Calculated properties

When Zr2MoW3O16 (P1, triclinic) is calculated with HSE06 (remark: doubtful: it includes the strain energy of another functional's geometry), the mixing energy relative to ZrMo2O8 and ZrW2O8 in the C2/c structure is 0.579 meV/atom.